Simulation summary

compound & space group & system & theory & result \\
\hline
Nb6FeBi2 & P-62m & -4.5% biaxial strain in the (11-20) plane, other dimensions held & PBEsol & calculated band gap E$_g$ 0.0 eV \\
GaIn$_4$B$_2$N$_7$ & Imm2 & - & LDA & effective mass of electrons 0.13 mₑ \\